| Formula | Symmetry | Case | Theory | Remark | Surface energy σ [J m-2] | lab value |
|---|---|---|---|---|---|---|
| (100)-oriented Ga3PSb2 surface | I-4m2 | 4.2 Å thick film | PBEsol+D3 | doubtful: it includes the strain energy of another functional's geometry | 0.64 | - |
| (100)-oriented Ga3P2As surface | Imm2 | 5.8 Å thick film | PBEsol+D3 | doubtful: it includes the strain energy of another functional's geometry | 1.06 | - |
| (110)-oriented ordered Cs0.25Rb0.75 surface | Fm-3m | 4.0 Å thick film | DFT-PBEsol | - | 0.09 | - |
| (100)-oriented AlIn2As3 surface | I-4m2 | 8.5 Å thick film | DFT (LDA) | doubtful: it includes the strain energy of another functional's geometry | 0.70 | - |
| (110)-oriented lead telluride surface | Fm-3m | 13.5 Å thick film | DFT-PBE | doubtful: it includes the strain energy of another functional's geometry | 0.24 | - |
| Li6TeO6 | R-3 | (10-11) surface, 15.0 Å film | DFT-PBEsol | doubtful: it includes the strain energy of another functional's geometry | 0.51 | - |
| (100)-oriented Hg2Mg surface | I4/mmm | 5.9 Å thick film | DFT-PBE | - | 0.46 | - |
| (11-20)-oriented AlInNSb surface | R3m | 7.9 Å thick film | PET-OMAD-S (machine-learned potential) | - | 0.33 | - |
| (10-10)-oriented hexagonal barium chloride surface | - | 6.9 Å thick film | DFT-PBE | doubtful: it includes the strain energy of another functional's geometry | 0.22 | - |
| (001)-oriented sodium hexafluorobismuthate surface | Fm-3m | 4.3 Å thick film | SevenNet-0 (machine-learned potential) | - | 0.08 | - |
| RuAl2 | I4/mmm | (100) surface, 7.9 Å film | DFT-PBE | - | 2.44 | - |
| (11-20)-oriented delta-SnAu surface | P63/mmc | 4.3 Å thick film | DFT-PBE | doubtful: it includes the strain energy of another functional's geometry | 0.53 | - |
| (101)-oriented tetragonal Zn2BaAs2 surface | - | 3.9 Å thick film | DFT-PBEsol | - | 0.63 | - |
| (11-20)-oriented sodium yttrium fluoride surface | R-3m | 3.8 Å thick film | PET-MAD-S 1.6+D3(BJ) (machine-learned potential) | - | 0.61 | - |
| CdO | Fm-3m | (001) surface, 16.7 Å film | DFT-PBE | - | 0.55 | CdO (Fm-3m): mean surface energy = 0.5 J/m² (rough surface enthalpy from heat of dissolution of powder, heat of solution calorimetry) |
| (11-20)-oriented NiPtTe2 surface | R3m | 7.8 Å thick film | DFT-PBE | doubtful: it includes the strain energy of another functional's geometry | 0.59 | - |
| (010)-oriented MnP-type nickel monosilicide surface | Pnma | 10.2 Å thick film | DFT-PBE | - | 1.83 | - |
| (010)-oriented AlCuAg2 surface | Cm | 4.4 Å thick film | PET-OMat-S (machine-learned potential) | - | 1.16 | - |
| Mg3ZnSe4 | R-3m | (11-20) surface, 3.8 Å film | PET-MAD-S 1.6 (machine-learned potential) | - | 0.30 | - |
| (10-10)-oriented lithium nitride surface | P6/mmm | 9.4 Å thick film | DFT-PBEsol | - | 0.57 | - |
| HfSiS | P4/nmm | (100) surface, 8.8 Å film | WC | doubtful: it includes the strain energy of another functional's geometry | 1.87 | - |
| Ag | Fm-3m | (110) surface, 5.7 Å film | DFT-PBEsol | - | 1.20 | Ag (Fm-3m): mean surface energy = 1.14 J/m² |
| Ti3Ag | P63/mmc | (0001) surface, 9.6 Å film | DFT-PBEsol | - | 1.90 | - |
| (0001)-oriented Ag2Li surface | P-3m1 | 13.7 Å thick film | optB88-vdW | - | 0.79 | - |
| (0001)-oriented AgTi3S3 surface | P63/mmc | 6.7 Å thick film | DFT (LDA) | - | 1.07 | - |
| (100)-oriented Ni2YSi2 surface | I4/mmm | 5.9 Å thick film | DFT-PBE | doubtful: it includes the strain energy of another functional's geometry | 1.82 | - |
| (010)-oriented CuAl surface | P21/m | 8.1 Å thick film | PBE+D4 | doubtful: it includes the strain energy of another functional's geometry | 1.84 | - |
| (010)-oriented CoVSi surface | Pnma | 3.5 Å thick film | MACE-MPA-0 (machine-learned potential) | - | 2.35 | - |
| (100)-oriented SnPb4Se5 surface | I4/mmm | 8.6 Å thick film | vdW-DF-cx | doubtful: it includes the strain energy of another functional's geometry | 0.49 | - |
| (010)-oriented zirconium cobalt hydride surface | Cmcm | 10.3 Å thick film | DFT-PBEsol | - | 2.56 | - |
| (110)-oriented B2 FeTi surface | - | 10.3 Å thick film | DFT-PBEsol | doubtful | 2.89 | - |
| BaCuNiAs2 | I-4m2 | (100) surface, 4.2 Å film | PET-OMat-S (machine-learned potential) | - | 0.54 | - |